Within PBEsol, the (111) surface of vacancy-ordered double perovskite K2TiCl6 (Fm-3m) (5.6 Å film) is found to have an IP of 6.85 eV.
The (010) facet of Al2BAs3 (Imm2, #44) (17.1 Å film) was studied in HSE06, where its IP equals 5.05 eV.
Within LAK, the (11-20) surface of InAlPSb (P3m1) (8.5 Å film) is found to have an IP of 5.36 eV.
Within HISS, the (110) facet of wolframite-type MgMoO4 (7.2 Å film) is found to have an IP of 9.43 eV.